Computed values

## Mg3P2O8 [R-3m]
GGA-PBEsol results
density: 3.470 g/cm³
mean distance to the nearest neighbour: 1.646 Å
lattice constant a: 5.194 Å
lattice constant c: 16.15 Å
mean distance from Mg to its 6 nearest neighbours: 2.242 Å
expt.: Mg3P2O8 (farringtonite, P21/c): density 2.76 g/cm³ (calculated X-ray density)

## HgCd2Se3 [P3m1]
GGA-PBEsol results
density: 6.459 g/cm³
mean distance to the nearest neighbour: 2.640 Å
lattice constant a: 4.315 Å
lattice constant c: 21.12 Å
mean distance from Se to its 4 nearest neighbours: 2.642 Å

## MgZn4S2O3 [Cm]
r²SCAN results
density: 4.535 g/cm³
mean distance to the nearest neighbour: 2.050 Å
lattice constant a: 17.98 Å
lattice constant b: 3.487 Å
lattice constant c: 4.823 Å
β of the conventional cell: 105.5 °

## SnPbBa6O2 [P4/mmm]
LDA results
density: 6.362 g/cm³
mean distance to the nearest neighbour: 2.902 Å
lattice constant a: 5.362 Å
lattice constant c: 10.73 Å
mean distance from Ba to its 2 nearest neighbours: 2.681 Å

## Pt3PdGe2Si2 [Pm]
GGA-PBEsol results
density: 11.97 g/cm³
mean distance to the nearest neighbour: 2.438 Å
lattice constant a: 5.653 Å
lattice constant b: 3.626 Å
lattice constant c: 6.043 Å
β of the conventional cell: 90.28 °

## GaAl2As3 [Imm2]
r²SCAN results
density: 4.221 g/cm³
mean distance to the nearest neighbour: 2.456 Å
mean distance from Al to its 4 nearest neighbours: 2.457 Å

## Co3Ti2HfGe2Si [Pm]
GGA-PBEsol results
density: 8.523 g/cm³
mean distance to the nearest neighbour: 2.416 Å
lattice constant a: 6.058 Å
lattice constant b: 3.767 Å
lattice constant c: 6.126 Å
β of the conventional cell: 119.5 °

## Ru2Pt5Ge2Si2 [P3m1]
GGA-PBEsol results
density: 13.55 g/cm³
mean distance to the nearest neighbour: 2.485 Å
lattice constant a: 4.066 Å
lattice constant c: 11.80 Å
mean distance from Pt to its 11 nearest neighbours: 2.799 Å

## ordered Zn0.75Cd0.25O [P-43m]
GGA-PBE results
density: 5.796 g/cm³
mean distance to the nearest neighbour: 2.035 Å
lattice constant a: 4.744 Å
mean distance from Zn to its 4 nearest neighbours: 2.012 Å
mean distance from Cd to its 4 nearest neighbours: 2.192 Å

## Cr2MgSe4 [Fd-3m]
GGA-PBEsol results
density: 4.943 g/cm³
mean distance to the nearest neighbour: 2.521 Å
lattice constant a: 10.61 Å
mean distance from Mg to its 4 nearest neighbours: 2.545 Å

## HgCdCr12Ge2 [Fm-3]
GGA-PBEsol results
density: 9.023 g/cm³
mean distance to the nearest neighbour: 2.214 Å
lattice constant a: 9.270 Å
mean distance from Cd to its 12 nearest neighbours: 2.643 Å
mean distance from Hg to its 12 nearest neighbours: 2.646 Å

## ordered GaSb0.75As0.25 [P-43m]
GGA-PBE results
density: 5.256 g/cm³
mean distance to the nearest neighbour: 2.597 Å
lattice constant a: 6.102 Å
mean distance from Sb to its 4 nearest neighbours: 2.674 Å
mean distance from As to its 4 nearest neighbours: 2.550 Å

## ordered AlAs0.25P0.75 [P-43m]
GGA-PBEsol results
density: 2.719 g/cm³
mean distance to the nearest neighbour: 2.385 Å
lattice constant a: 5.522 Å
mean distance from As to its 4 nearest neighbours: 2.433 Å
mean distance from P to its 4 nearest neighbours: 2.378 Å

## WReS2Te2 [Pm]
PBE+D3(BJ) results
density: 9.218 g/cm³
mean distance to the nearest neighbour: 2.498 Å
lattice constant a: 5.780 Å
lattice constant b: 3.310 Å
lattice constant c: 12.98 Å
β of the conventional cell: 91.40 °

## PtNa2As2 [Cmcm]
GGA-PBE results
density: 5.660 g/cm³
mean distance to the nearest neighbour: 2.751 Å
lattice constant a: 5.944 Å
lattice constant b: 13.80 Å
lattice constant c: 5.593 Å
mean distance from Pt to its 4 nearest neighbours: 2.540 Å

## Ni3Co6V2Ta [R-3m]
r²SCAN results
remark: doubtful
density: 9.979 g/cm³
mean distance to the nearest neighbour: 2.460 Å
lattice constant a: 5.036 Å
lattice constant c: 18.46 Å
mean distance from V to its 12 nearest neighbours: 2.521 Å
mean distance from Ta to its 12 nearest neighbours: 2.542 Å

## ordered Cs0.25K0.75Br [Im-3m]
GGA-PBE results
density: 3.300 g/cm³
mean distance to the nearest neighbour: 3.597 Å
lattice constant a: 8.308 Å
mean distance from K to its 8 nearest neighbours: 3.597 Å
mean distance from Cs to its 8 nearest neighbours: 3.597 Å

## ordered Sn0.25Si0.25Ge0.5 [Cm]
GGA-PBEsol results
density: 4.946 g/cm³
mean distance to the nearest neighbour: 2.453 Å
lattice constant a: 7.090 Å
lattice constant b: 12.29 Å
lattice constant c: 6.752 Å
β of the conventional cell: 90.01 °

## SeO3 [Pnma]
GGA-PBE results
density: 5.041 g/cm³
mean distance to the nearest neighbour: 1.841 Å
lattice constant a: 4.955 Å
lattice constant b: 6.975 Å
lattice constant c: 4.840 Å
mean distance from Se to its 6 nearest neighbours: 1.851 Å
expt.: SeO3 (tetragonal, P-421c): density 3.44 g/cm³ (298 K)

## HfZrTi6Si8 [Cmmm]
GGA-PBEsol results
density: 5.442 g/cm³
mean distance to the nearest neighbour: 2.629 Å
lattice constant a: 7.355 Å
lattice constant b: 8.484 Å
lattice constant c: 7.644 Å
mean distance from Hf to its 12 nearest neighbours: 2.793 Å

## Zr3Ti3NiAl2 [Amm2]
GGA-PBEsol results
density: 5.507 g/cm³
mean distance to the nearest neighbour: 2.667 Å
lattice constant a: 3.177 Å
lattice constant b: 13.21 Å
lattice constant c: 7.613 Å
mean distance from Zr to its 2 nearest neighbours: 2.664 Å

## ZrTiV2Si8 [C222]
r²SCAN results
density: 4.633 g/cm³
mean distance to the nearest neighbour: 2.511 Å
lattice constant a: 8.232 Å
lattice constant b: 8.525 Å
lattice constant c: 4.757 Å
mean distance from Ti to its 10 nearest neighbours: 2.630 Å

## AlGa2InSb3As [Cm]
GGA-PBE results
density: 4.989 g/cm³
mean distance to the nearest neighbour: 2.627 Å
lattice constant a: 14.61 Å
lattice constant b: 4.392 Å
lattice constant c: 7.602 Å
β of the conventional cell: 100.0 °

## MgCaF4 [P4/mmm]
GGA-PBEsol results
density: 3.332 g/cm³
mean distance to the nearest neighbour: 2.216 Å
mean distance from Ca to its 8 nearest neighbours: 2.299 Å
mean distance from Mg to its 8 nearest neighbours: 2.199 Å